{"formula": "ordered In0.8Ga0.2Sb", "sg": "R3m, rhombohedral", "case": "at 6 gigapascals", "xc": "PBE", "remark": "doubtful", "density of states N(E) averaged over approximately E_F ± 0.2 eV [states/eV per atom]": 0.022}
{"formula": "Pb3Sn2S5", "sg": "C2/m, monoclinic", "case": "+1.12% shear, axes [100] and [010]", "xc": "LDA", "E_strained − E_unstrained [meV atom⁻¹]": 0.198, "shear component of the stress tensor [GPa]": 0.228}
{"formula": "Hf2VNbO8", "sg": "Pmm2, orthorhombic", "xc": "PBEsol", "formation energy per atom [eV atom⁻¹]": -3.03}
{"formula": "CuInPI", "sg": "I212121", "case": "+3% biaxial strain in the (100) plane", "xc": "LDA", "E_strained − E_unstrained [meV atom⁻¹]": 6.960, "mean in-plane normal stress in the tension-positive convention [GPa]": 1.383}
{"formula": "ReWS2Se2", "sg": "P3m1, trigonal", "case": "at 3 gigapascals", "xc": "PBE+D3(BJ)", "atomic volume [A^3/atom]": 17.5}
{"formula": "NaInO2", "sg": "R-3m, rhombohedral", "case": "+0.8% (0001) biaxial strain", "xc": "revPBE+D3", "atomic volume [A^3/atom]": 13.2}
{"formula": "PbS", "sg": "Fm-3m, cubic", "case": "with the lattice vectors of PbSe", "xc": "PBEsol", "bulk modulus [GPa]": 38, "lab value": "unstrained PbS (rocksalt (B1), Fm-3m): bulk modulus = 62.8 GPa"}
{"formula": "CsCl-type RuGa", "xc": "PBEsol", "density of states N(E) averaged over approximately E_F ± 0.2 eV [states/eV per atom]": 0.869, "⟨v_F⟩ [10⁵ m/s]": 4.931, "Hill shear modulus [GPa]": 103.0, "modulus of elasticity (Hill average) [GPa]": 268.6, "C11 [GPa]": 331.3, "C12 [GPa]": 176.3}
{"formula": "2H-ZnS", "case": "+2% (0001) biaxial strain", "xc": "PBEsol+D3(BJ)", "lowest optical-branch frequency at the BZ center (negative for an imaginary mode) [1/cm]": 67.09}
{"formula": "ordered Mg0.25Cd0.75S0.5Se0.5", "sg": "P3m1, trigonal", "xc": "SCAN", "remark": "doubtful: it includes the strain energy of another functional's geometry", "formation energy per atom [eV atom⁻¹]": -0.93}
{"formula": "orthorhombic Ba2SiO4", "case": "-1.5% (010) biaxial strain", "xc": "PBEsol", "E_strained − E_unstrained [meV atom⁻¹]": 3.884, "mean in-plane normal stress in the tension-positive convention [GPa]": -2.530}
{"formula": "FeCoPd", "sg": "I4mm, tetragonal", "xc": "EAM (force field)", "Hill shear modulus [GPa]": 44.83, "modulus of elasticity (Hill average) [GPa]": 123.3, "C11 [GPa]": 257.7, "C12 [GPa]": 113.0, "C13 [GPa]": 160.5, "C33 [GPa]": 159.1}
{"formula": "Pd5CaSe", "sg": "P4/mmm, tetragonal", "xc": "MACE-MPA-0 (machine-learned potential)", "remark": "without LO-TO splitting", "highest phonon wavenumber at q = 0 (without LO–TO splitting) [1/cm]": 200}
{"formula": "zinc-blende AgI", "case": "initial structure: zinc blende", "xc": "LDA", "calculated energy band gap [eV]": 1.05, "lab value": "band gap = 2.8 eV (zincblende)"}
{"formula": "HfZrO4", "sg": "P-4m2", "case": "at 3 GPa", "xc": "HSE06@PBE", "calculated minimum vertical band gap [eV]": 6.367}
{"formula": "Fe3NiB2", "sg": "Cmcm, orthorhombic", "case": "-2% (001) biaxial strain", "xc": "r2SCAN", "net magnetic moment μ [μB per atom]": 1.18}